First-principles data

crystal  space group  case  theory  remark  surface energy γ [J/m^2]
(001) tetragonal Al₂Co surface  I4/mmm  8.3 Å film  WC  doubtful: it includes the strain energy of another functional's geometry  1.78
(112̄0) rhombohedral Al₅In₂ surface  R3̄m  6.2 Å film  MACE-MPA-0 (machine-learned potential)  -  0.49
trigonal MgSnN₂ (magnesium tin nitride)  P3m1  (112̄0) face, 5.2 Å film  vdW-DF2  doubtful: it includes the strain energy of another functional's geometry  1.32
orthorhombic NiSi (nickel monosilicide)  Pmmn  (010) face, 16.4 Å film  GGA-PBEsol  -  1.91